Simulation summary

We ran DFT (r2SCAN) on GaPdSc$_{2}$ (Pmma, #51) and found that its mean net atomic charge of Sc from Bader analysis is 1.51 e, its mean net atomic charge of Pd from Bader analysis is -1.69 e and its mean net atomic charge of Ga from Bader analysis is -1.32 e.